- Gd$_2$Mg$_2$PdAg$_3$ (Pn$\bar{3}$m): DFT (PBE) bulk elastic modulus 66 GPa